According to strained cells' stresses (r²SCAN), Ti2HgCu6Se8 in P-4m2 (temperature: 300, bands: hse06, carriers: electrons, doping: 19) has an AMSET input longitudinal modulus of 67 GPa.
According to strained cells' stresses (r²SCAN+rVV10), beta-V2O5 in P21/m (temperature: 900, bands: hse06, carriers: electrons, doping: 19) has an AMSET input longitudinal modulus of 129 GPa.